Simulation summary

compound, symmetry, case, method, result
C6H10Cl4N4Sn, "P-1, no. 2", -, HSE06+D3, distance from H to its farthest first-shell neighbor 1.079 Å
C28H22O2S4, "P2_1/c, no. 14", -, r2SCAN+D3(BJ), distance from H to its farthest first-shell neighbor 1.091 Å
C2H2N2S2, Pbca, -, r2SCAN+D3(BJ), distance from H to its farthest first-shell neighbor 1.082 Å
C6H8N10O10, "P-1, no. 2", (010)-plane biaxial strain: +1.6%, HSE06+D3, distance from H to its farthest first-shell neighbor 1.028 Å; perpendicular strain ε⊥ along the (010) normal -1.233 %
C5H4N2Se2, "P2_1/m, no. 11", (010)-plane biaxial strain: +2%, r2SCAN+D3(BJ), distance from H to its farthest first-shell neighbor 1.085 Å; perpendicular strain ε⊥ along the (010) normal -0.803 %
C8H4N2S2, "P2_1/c, no. 14", P = 4.5 GPa, HSE06+D3, distance from H to its farthest first-shell neighbor 1.079 Å; (V − V0)/V0 -19.07 %
C20H17N3O3, P1, at 4 GPa, HSE06+D3, distance from H to its farthest first-shell neighbor 1.091 Å; (V − V0)/V0 -16.65 %
C6H5I2N, P212121, +1% biaxial strain in the (010) plane, r2SCAN+D3(BJ), distance from H to its farthest first-shell neighbor 1.084 Å
C8H7Cl4N2O2, "P2_1/m, no. 11", P = 1.5 GPa, r2SCAN+D3(BJ), distance from H to its farthest first-shell neighbor 1.090 Å; (V − V0)/V0 -6.987 %
C15H15N3O2, P-1, at 4 GPa, rVV10, distance from H to its farthest first-shell neighbor 1.100 Å; (V − V0)/V0 -15.19 %
C20H16Br4FeS8Se8, "P-1, no. 2", -1% [010] uniaxial strain, rVV10, distance from H to its farthest first-shell neighbor 1.100 Å
C4H5NO3, "P2_12_12_1, no. 19", -, HSE06+D3, distance from H to its farthest first-shell neighbor 1.091 Å